First-principles data

Al1 Ga2 N3 (#156) by PET-OMAD-S (machine-learned potential) => formation energy from the elements -0.9 eV/atom
N1 Ta1 (#186) by PET-OMat-S (machine-learned potential) => formation energy from the elements -0.8 eV/atom; vs experimental value: N1 Ta1 (phase not stated): formation enthalpy = -252.3 kJ/mol (298 K)
Ge1 S1 Sn4 Te4 (#160) by SevenNet-0 (machine-learned potential) => formation energy from the elements -0.3 eV/atom
F4 Li1 Sc1 (#166) by DFT (r2SCAN) => formation energy from the elements -3.8 eV/atom
zinc-blende GeC (F-43m) by DFT (r2SCAN) => formation energy from the elements 0.3 eV/atom
Mo1 S6 W1 (#123) by revPBE => formation energy from the elements 0.0 eV/atom
Cr1 Li1 S2 (#12) by DFT (PBE) (remark: doubtful: it includes the strain energy of another functional's geometry) => formation energy from the elements -1.1 eV/atom
Sn5SSe9 (P3m1) by DFT (PBEsol) (remark: doubtful: it includes the strain energy of another functional's geometry) => formation energy from the elements -0.4 eV/atom
In3GaTe4 (Cm) by PET-OMAD-S+D3(BJ) (machine-learned potential) => formation energy from the elements -0.2 eV/atom
Lu1 O3 Sc1 (#156) by DFT (PBE) => formation energy from the elements -3.5 eV/atom
C1 Ge2 Si3 (#8) by DFT (PBEsol) => formation energy from the elements 0.2 eV/atom
Al1 Co1 Ta2 (#47) by DFT (PBEsol) => formation energy from the elements -0.1 eV/atom
Ta1 Te2 (#205) by PBE+D3(BJ) => formation energy from the elements 0.1 eV/atom
Cu1 O1 Te1 Y1 (#25) by SevenNet-0 (machine-learned potential) => formation energy from the elements -1.4 eV/atom
Hf1 N2 W1 (#187) by DFT (PBE) (remark: doubtful: it includes the strain energy of another functional's geometry) => formation energy from the elements -0.8 eV/atom
Au1 In1 Ni2 Sb1 (#156) by WC => formation energy from the elements -0.1 eV/atom